Computed values

PBEsol gives TaRu (Pnma) a bulk resistivity at room temperature of 48.4 micro-ohm cm.
PBEsol predicts that Nb₄V (R-3m) has a bulk resistivity at room temperature of 29.9 micro-ohm cm.
r2SCAN gives Nb3Mo3AlSn (R3) (remark: doubtful) a bulk resistivity at room temperature of 171.3 micro-ohm cm.
r2SCAN predicts that AlGa₂N₂P (P3m1) (+2% equibiaxial strain in (11-20)) (remark: doubtful) has a bulk resistivity at room temperature of 26.3 micro-ohm cm.
r2SCAN predicts that GaZnY₂ (P4/mmm) has a bulk resistivity at room temperature of 31.3 micro-ohm cm.
r2SCAN gives Ti₂ScN₃ (Immm) a bulk resistivity at room temperature of 19.1 micro-ohm cm.
PBEsol gives ordered TaW₀.₅Mo₁.₅ (P4/mmm) a bulk resistivity at room temperature of 4.3 micro-ohm cm.
PBEsol predicts that AgSrP (P-6m2) (remark: doubtful: two programs disagree under PBEsol) has a bulk resistivity at room temperature of 102.4 micro-ohm cm.